crystal; symmetry; case; theory; remark; result
Ni₃Si; Pm3̄m; Ruᵢ diffusion; DFT (r2SCAN); -; "Bader charge of Ru in the lowest-energy configuration -0.31 e; magnetic moment of the ruthenium atom in the minimum-energy configuration 0.15 Bohr magnetons; defect-induced volume change upon relaxation, lowest-energy state 23.0 Å³; nearest ruthenium-silicon separation in the lowest-energy state 2.50 Å; nearest ruthenium-nickel separation in the lowest-energy state 2.54 Å"
4H-SiC; P63mc; N on C's site next to S on C's site, 4H polytype, charge 0, spin 1/2, on the hexagonal site of C and the quasi-cubic site of C, about Cs symmetry, nucleus: Si with 3 C at 1.84 Å and 1 S at 2.33 Å, with the most spin; hybrid DFT (HSE06); probably depends on the cell's size; "Voronoi atomic spin population ρ 0.232 electrons; site-projected net spin of s character (PAW sphere) 0.008 electrons; integrated p spin density inside the atomic PAW sphere 0.077 electrons; d-projected spin magnetization within the atom's PAW sphere 0.019 electrons"
reaction Hf(CH3O)(MeCp)2(CH3)* + H* → Hf(MeCp)2(CH3)* + CH3OH* on Si-terminated HfSi(210) (axes b < c < a); -; -; rev-vdW-DF2; this method missed its lab check; activation energy relative to the separately adsorbed reactants 1.69 eV
Al(iPr-amd)(CH3)2 adsorbed on Al/Cu-terminated θ-CuAl2(101); -; iPr-amd: N,N'-diisopropylacetamidinate; detailed balance with unit sticking on rev-vdW-DF2; this method missed its lab check on binding energies; "desorption rate constant at 200 °C, log10(k/s⁻¹) 10.3; desorption rate constant at 300 °C, log10(k/s⁻¹) 12.0; desorption rate constant at 400 °C, log10(k/s⁻¹) 13.2"